Computed values

## diamond (C), Li(C) center, charge -1, spin 1, about Cs symmetry, nucleus: C with 3 C at 1.47 to 1.50 Å and 1 Li at 1.71 Å, 2.84 Å from the atom with the most spin
HSE results
¹³C hyperfine tensor eigenvalue with the smallest absolute value: 17.5 MHz
intermediate-magnitude principal value of the ¹³C hyperfine tensor: 17.8 MHz
¹³C hyperfine principal value A_zz (largest in magnitude): 66.7 MHz
core spin-polarisation contribution to the ¹³C Fermi contact term: -18.7 MHz

## 3C-SiC in F4̄3m, No. 216, W(Si) center, 3C polytype, charge 0, spin 1, about Td symmetry, nucleus: C with 3 Si at 1.87 Å and 1 W at 2.03 Å, 2.03 Å from the atom with the most spin, mean of 4 alike
HSE results
¹³C hyperfine tensor eigenvalue with the smallest absolute value: -13.8 MHz
intermediate-magnitude principal value of the ¹³C hyperfine tensor: -13.8 MHz
¹³C hyperfine principal value A_zz (largest in magnitude): -14.4 MHz
core spin-polarisation contribution to the ¹³C Fermi contact term: 1.24 MHz